Computed values

[harmonic transition-state theory on rev-vdW-DF2] decomposition of surface-bound SiSiSi to surface-bound Si2 and silicon adatom on Mo(321) (remark: this method missed its lab check on barriers; an adsorbate's atoms are at most weakly bonded to each other): log10 of the forward rate constant in s⁻¹ (200 °C) = 8.7, log10 of the forward rate constant in s⁻¹ (300 °C) = 9.4, log10 of the forward rate constant in s⁻¹ (400 °C) = 9.9, log10 of the backward rate constant in s⁻¹ (300 °C, per site at unit coverages) = 8.5
[harmonic transition-state theory on RPBE//rev-vdW-DF2] the reaction CHCHCHCHC* → CCHCHCHC* + H* on Si-terminated hexagonal MoSi2(10-11): log10 of the forward rate constant in s⁻¹ (200 °C) = -4.4, log10 of the forward rate constant in s⁻¹ (300 °C) = -1.2, log10 of the forward rate constant in s⁻¹ (400 °C) = 1.0, log10 of the backward rate constant in s⁻¹ (300 °C, per site at unit coverages) = 0.2
[harmonic transition-state theory on optB88-vdW//rev-vdW-DF2] reaction Ru(cod)(CO)3* → Ru(CO)3* + cod* on Ru(0001), cod: 1,5-cyclooctadiene (remark: the same calculation in rev-vdW-DF2 missed its lab check on barriers; a ligand is bound by another atom than usual): log10 of the forward rate constant in s⁻¹ (200 °C) = -8.1, log10 of the forward rate constant in s⁻¹ (300 °C) = -4.1, log10 of the forward rate constant in s⁻¹ (400 °C) = -1.2
[harmonic transition-state theory on RPBE//rev-vdW-DF2] loss of one H atom from adsorbed CH2OH to the surface, forming CHOH* and H*, on Al-terminated CuAl2(001) (θ phase): log10 of the forward rate constant in s⁻¹ (200 °C) = -3.1, log10 of the forward rate constant in s⁻¹ (300 °C) = -0.3, log10 of the forward rate constant in s⁻¹ (400 °C) = 1.7, log10 of the backward rate constant in s⁻¹ (300 °C, per site at unit coverages) = 0.1
[harmonic transition-state theory on RPBE//rev-vdW-DF2] decomposition of surface-bound CH2CNHC to surface-bound CH2CNC and hydrogen adatom on Ni(111): log10 of the forward rate constant in s⁻¹ (200 °C) = 1.9, log10 of the forward rate constant in s⁻¹ (300 °C) = 3.9, log10 of the forward rate constant in s⁻¹ (400 °C) = 5.3, log10 of the backward rate constant in s⁻¹ (300 °C, per site at unit coverages) = 2.2
[harmonic transition-state theory on optB88-vdW//rev-vdW-DF2] H2_ad → 2 H_ad on Ir(111) with a preadsorbed I layer of 6.8 atoms nm⁻², A = 1.03 nm² (remark: the same calculation in rev-vdW-DF2 missed its lab check on clean surfaces' barriers; an adsorbed state may be short-lived; getting through the layer probably has a higher barrier; no saddle was found on the path): log10 of the forward rate constant in s⁻¹ (200 °C) = 7.3, log10 of the forward rate constant in s⁻¹ (300 °C) = 7.9, log10 of the forward rate constant in s⁻¹ (400 °C) = 8.3
[harmonic transition-state theory on rev-vdW-DF2] bond scission in adsorbed CHNH2 yielding CHNH* + H* on the Si/Ti-terminated (131) plane of the C54 polymorph of TiSi2 (Miller indices for a < b < c) (remark: this method missed its lab check on barriers): log10 of the forward rate constant in s⁻¹ (200 °C) = 3.8, log10 of the forward rate constant in s⁻¹ (300 °C) = 5.4, log10 of the forward rate constant in s⁻¹ (400 °C) = 6.6, log10 of the backward rate constant in s⁻¹ (300 °C, per site at unit coverages) = 4.0
[harmonic transition-state theory on r2SCAN+rVV10//rev-vdW-DF2] the reaction CH2N* → HCN* + H* on Al-terminated Al3Ti(110) (remark: the same calculation in rev-vdW-DF2 missed its lab check on barriers): log10 of the forward rate constant in s⁻¹ (200 °C) = 1.0, log10 of the forward rate constant in s⁻¹ (300 °C) = 3.1, log10 of the forward rate constant in s⁻¹ (400 °C) = 4.5, log10 of the backward rate constant in s⁻¹ (300 °C, per site at unit coverages) = 8.5
[harmonic transition-state theory on RPBE//rev-vdW-DF2] decomposition of adsorbed MoO(H2O)(NH) to adsorbed MoO(NH) and H2O over the Mo/N-terminated (001) surface of β-Mo2N: log10 of the forward rate constant in s⁻¹ (200 °C) = 9.0, log10 of the forward rate constant in s⁻¹ (300 °C) = 9.8, log10 of the forward rate constant in s⁻¹ (400 °C) = 10.4, log10 of the backward rate constant in s⁻¹ (300 °C, per site at unit coverages) = 9.8
[harmonic transition-state theory on optB88-vdW//rev-vdW-DF2] reaction HMe-amd* → Me-amd* + H* on Co/Si-terminated CoSi(100), HMe-amd: N,N'-dimethylacetamidine, Me-amd: N,N'-dimethylacetamidinate (remark: the same calculation in rev-vdW-DF2 missed its lab check on barriers): log10 of the forward rate constant in s⁻¹ (200 °C) = 8.4, log10 of the forward rate constant in s⁻¹ (300 °C) = 9.4, log10 of the forward rate constant in s⁻¹ (400 °C) = 10.1, log10 of the backward rate constant in s⁻¹ (300 °C, per site at unit coverages) = 3.3, log10 of the reaction probability per collision from the gas (300 °C) = 0.0
[harmonic transition-state theory on RPBE//rev-vdW-DF2] the reaction CH2C(O)O* + O* → CHC(O)O* + OH* on Rh(211): log10 of the forward rate constant in s⁻¹ (200 °C, per site at unit coverages) = -3.6, log10 of the forward rate constant in s⁻¹ (300 °C, per site at unit coverages) = -0.8, log10 of the forward rate constant in s⁻¹ (400 °C, per site at unit coverages) = 1.2, log10 of the backward rate constant in s⁻¹ (300 °C, per site at unit coverages) = -0.6
[harmonic transition-state theory on RPBE//rev-vdW-DF2] CH3NC* -> CH2NC* + H* on δ-Ni2Si(100) with Ni termination, in the b < a < c setting: log10 of the forward rate constant in s⁻¹ (200 °C) = 2.2, log10 of the forward rate constant in s⁻¹ (300 °C) = 4.0, log10 of the forward rate constant in s⁻¹ (400 °C) = 5.3, log10 of the backward rate constant in s⁻¹ (300 °C, per site at unit coverages) = 9.0
[harmonic transition-state theory on optB88-vdW//rev-vdW-DF2] decomposition AlH(CH3)2F* → AlH(CH3)2* + F* over Al-terminated γ-TiAl(110) (remark: the same calculation in rev-vdW-DF2 missed its lab check on barriers): log10 of the forward rate constant in s⁻¹ (200 °C) = 5.0, log10 of the forward rate constant in s⁻¹ (300 °C) = 6.2, log10 of the forward rate constant in s⁻¹ (400 °C) = 7.0, log10 of the backward rate constant in s⁻¹ (300 °C, per site at unit coverages) = 10.5